Simulation summary

crystal, case, functional, remark, bond length from Sc to hydroxide [Å], shortest bond length from Sc to water [Å], longest bond length from Sc to water [Å]
aqueous-phase [Sc(OH)2(H2O)4]+, "singlet state, octahedral geometry", B3LYP-D4/C-PCM with no outer waters, a structure keeps a stray imaginary mode, 1.953, 2.222, 2.267
dication [Sc(OH)(H2O)5]²⁺ in water, "singlet state, octahedral geometry", B3LYP-D4/C-PCM with no outer waters, -, 1.872, 2.169, 2.228